monoclinic hafnium(IV) oxide in P2_1/c, monoclinic, Sr_Hf-Mg_Hf complex / HSE (remark: the host may rearrange around Mg_Hf–Sr_Hf(0); the host may rearrange around Sr_Hf(0)) / binding energy (positive if they attract) (between neutral defects): 1.31 eV